{"formula": "delta-ZnCl2", "xc": "r2SCAN+rVV10", "splitting of the top two valence bands [eV]": 0.00}
{"formula": "Rb2Ni2PtSe4", "sg": "Fmmm", "xc": "r2SCAN+rVV10", "splitting of the top two valence bands [eV]": 0.22}